## magnesium molybdenum nitride MgMoN2 (space group P63/mmc)
the RPA on the bulk modulus (on r2SCAN's orbitals) results
B0 (RPA): 258 GPa

## hafnium beryllium silicide Hf2BeSi (space group P21/m)
the RPA on the bulk modulus (on r2SCAN's orbitals) results
B0 (RPA): 150 GPa

## hafnium zirconium carbide HfZr2C2 (space group C2/c)
the RPA on the bulk modulus (on r2SCAN's orbitals) results
B0 (RPA): 175 GPa

## Zn5Se4S (space group R3m)
the RPA on the bulk modulus (on r2SCAN's orbitals) results
B0 (RPA): 69.6 GPa